Formula & Case & Functional & Remark & Result \\
\hline
N dangling bond (backed by two Ga and one Al) with Se in place of the N near the interface of Al2O3 on Al0.25Ga0.75N(0001) & Al2O3/Al0.25Ga0.75N interface 2, nitrogen-polar (000-1) orientation of the Al0.25Ga0.75N, 1.3 Å into the Al0.25Ga0.75N & r2SCAN meta-GGA & one site in one model; not checked against measurements & passivation reaction energy (negative if exothermic) exchanging atoms with trigonal Se and N2 molecules (Fermi level at mid-gap of Al0.25Ga0.75N) -0.49 eV \\
N dangling bond backed by three Ga, with the N replaced by Se, near the Al2O3/GaN(0001) interface & Al2O3/GaN interface 2, nitrogen-polar (000-1) orientation of the GaN, 1.2 Å into the GaN & r2SCAN meta-GGA & one site in one model; not checked against measurements & passivation reaction energy (negative if exothermic) exchanging atoms with trigonal Se and N2 molecules (Fermi level at mid-gap of GaN) -1.00 eV \\